tetragonal P42/nmc phase of ZrO₂ in which aluminum replaces 6.25% of the cations, filling consecutive cation planes normal to the polar phase's b axis one at a time, and 1.56% of the oxygen atoms are removed for charge balance, σ = 0, Zr₃₀Al₂O₆₃ supercell; r²SCAN+rVV10; ρ 5.969 g/cm^3; effective polar phonon frequency ω_eff 252 1/cm
cadmium-doped wurtzite ZnS (25% of cation sites), relaxed lattice parameters and positions (zero stress), one Zn₃₆Cd₁₂S₄₈ SQS, no configurational averaging; r²SCAN+rVV10; ρ 4.390 g/cm^3; effective polar phonon frequency perpendicular to the c axis 266 1/cm; effective polar phonon frequency parallel to c 261 1/cm
tetragonal titanium aluminide in P4/mmm, Ti randomly substituted for Al, concentration 24% on the aluminum sublattice, 11.8 per 100 sites overall; PBEsol; mass density 4.13 g/cm^3; volumetric strain with respect to the ideal crystal with an equal number of sites (error bar of at least 0.5 percentage points) 1.6 %
hexagonal titanium in P6₃/mmc, P randomly substituted for Ti, c = 6.2/100 per lattice site; PBEsol (remark: many defects may have changed form on relaxing; a cell changed shape, which a film might not allow); mass density 4.79 g/cm^3; volumetric strain with respect to the ideal crystal with an equal number of sites (error bar of at least 0.5 percentage points) -2.9 %
Dy-doped tetragonal (P42/nmc) ZrO₂ with Dy on 18.8% of cation sites and compensating vacancies on 4.69% of O sites, relaxed lattice parameters and positions (zero stress), one Zr₂₆Dy₆O₆₁ SQS, no configurational averaging; r²SCAN+rVV10 (remark: nearer to cubic than to tetragonal); ρ 6.576 g/cm^3; effective polar phonon frequency ω_eff 244 1/cm
a-TaC, generated by melt quenching; PBEsol (remark: some light atoms bonded to each other; a learned potential made the glass); ρ 13.2 g/cm^3; volume change from the Fm-3m crystal with as many atoms (uncertain by 0.5 points or more) 10.6 %
Sr-doped tetragonal (P42/nmc) ZrO₂ with Sr on 3.12% of cation sites and compensating vacancies on 1.56% of O sites, Zr₃₁SrO₆₃ SQS supercell, one configuration, matched to the polar phase's (001) plane at -1% biaxial strain, own lowest-energy orientation; r²SCAN+rVV10; ρ 6.066 g/cm^3; effective polar phonon frequency ω_eff 211 1/cm
t-Hf₀.₇₅Zr₀.₂₅O₂ (space group P42/nmc) with uncompensated vacancies on 1.56% of the O sublattice, relaxed lattice parameters and positions (zero stress), one Hf₂₄Zr₈O₆₃ SQS, no configurational averaging; r²SCAN+rVV10; ρ 9.456 g/cm^3; effective polar phonon frequency ω_eff 162 1/cm
Y-doped tetragonal (P42/nmc) ZrO₂ with Y on 6.25% of cation sites and compensating vacancies on 1.56% of O sites, Zr₃₀Y₂O₆₃ SQS supercell, one configuration, matched to the polar phase's (111) plane at -2% biaxial strain, own lowest-energy orientation; r²SCAN+rVV10; ρ 6.078 g/cm^3; effective polar phonon frequency ω_eff 244 1/cm
magnesium-doped wurtzite BeO (16.7% of cation sites), relaxed lattice parameters and positions (zero stress), one Be₄₀Mg₈O₄₈ SQS, no configurational averaging; r²SCAN+rVV10; ρ 3.039 g/cm^3; effective polar phonon frequency perpendicular to the c axis 646 1/cm; effective polar phonon frequency parallel to c 586 1/cm
Ti-doped monoclinic HfO₂ (P21/c) with 6.25% of cation sites substituted, Hf₃₀Ti₂O₆₄ SQS supercell, one configuration, matched to the polar phase's (001) plane at +3% biaxial strain, own lowest-energy orientation; r²SCAN+rVV10; ρ 9.729 g/cm^3; effective polar phonon frequency ω_eff 331 1/cm
Pca2_1 Hf₀.₅Zr₀.₅O₂:(La,Al) with 3.12% La and 3.12% Al on the cation sublattice and 1.56% charge-compensating V_O on the O sublattice, relaxed lattice parameters and positions (zero stress), one Hf₁₅Zr₁₅LaAlO₆₃ SQS, no configurational averaging; r²SCAN+rVV10; ρ 8.080 g/cm^3; effective polar phonon frequency ω_eff 303 1/cm